DFT results

- SiH<sub>2</sub>Cl<sub>2</sub>/Mo(321): r²SCAN+rVV10//rev-vdW-DF2 (remark: the same calculation in rev-vdW-DF2 missed its lab check on binding energies; some starts fell apart, so it may be short-lived) harmonic free energy of adsorption at 10 Pa (200 °C) 0.22 eV, harmonic free energy of adsorption at 10 Pa (300 °C) 0.46 eV, harmonic free energy of adsorption at 10 Pa (400 °C) 0.70 eV
- C<sub>2</sub>H<sub>4</sub>* on Al-terminated θ-CuAl<sub>2</sub>(001): r²SCAN+rVV10//rev-vdW-DF2 (remark: the same calculation in rev-vdW-DF2 missed its lab check on binding energies) harmonic free energy of adsorption at 10 Pa (200 °C) -0.22 eV, harmonic free energy of adsorption at 10 Pa (300 °C) 0.03 eV, harmonic free energy of adsorption at 10 Pa (400 °C) 0.28 eV
- SiHI3 adsorbed on Si-terminated TiSi(210) (axes b < c < a): rev-vdW-DF2 (remark: this method missed its lab check on binding energies; an adsorbate has partly split; some starts fell apart, so it may be short-lived) harmonic free energy of adsorption at 10 Pa (200 °C) -0.97 eV, harmonic free energy of adsorption at 10 Pa (300 °C) -0.71 eV, harmonic free energy of adsorption at 10 Pa (400 °C) -0.45 eV
- CH<sub>3</sub>CHCH<sub>2</sub> on the Mo/Si-terminated (110) surface of tetragonal MoSi<sub>2</sub>: rev-vdW-DF2 (remark: this method missed its lab check on binding energies) harmonic free energy of adsorption at 10 Pa (200 °C) 0.11 eV, harmonic free energy of adsorption at 10 Pa (300 °C) 0.39 eV, harmonic free energy of adsorption at 10 Pa (400 °C) 0.68 eV
- RuO<sub>4</sub> adsorbed at the Ru/Si-terminated (110) face of CsCl-type RuSi: rev-vdW-DF2 (remark: this method missed its lab check on binding energies) harmonic free energy of adsorption at 10 Pa (200 °C) -3.41 eV, harmonic free energy of adsorption at 10 Pa (300 °C) -3.13 eV, harmonic free energy of adsorption at 10 Pa (400 °C) -2.87 eV
- CH<sub>3</sub>NH<sub>2</sub> adsorbed on NiSi(111) exposing both Ni and Si atoms: RPBE//rev-vdW-DF2 (remark: the same calculation in rev-vdW-DF2 missed its lab check on binding energies) harmonic free energy of adsorption at 10 Pa (200 °C) 0.42 eV, harmonic free energy of adsorption at 10 Pa (300 °C) 0.66 eV, harmonic free energy of adsorption at 10 Pa (400 °C) 0.91 eV
- HN(CH<sub>3</sub>)<sub>2</sub> adspecies on the Si termination of C54 TiSi<sub>2</sub>(111): optB88-vdW//rev-vdW-DF2 (remark: the same calculation in rev-vdW-DF2 missed its lab check on binding energies) harmonic free energy of adsorption at 10 Pa (200 °C) 0.27 eV, harmonic free energy of adsorption at 10 Pa (300 °C) 0.52 eV, harmonic free energy of adsorption at 10 Pa (400 °C) 0.76 eV
- Si<sub>3</sub>H<sub>8</sub> adspecies on the Si termination of NiSi<sub>2</sub>(111): rev-vdW-DF2 (remark: this method missed its lab check on binding energies) harmonic free energy of adsorption at 10 Pa (200 °C) 0.71 eV, harmonic free energy of adsorption at 10 Pa (300 °C) 0.95 eV, harmonic free energy of adsorption at 10 Pa (400 °C) 1.19 eV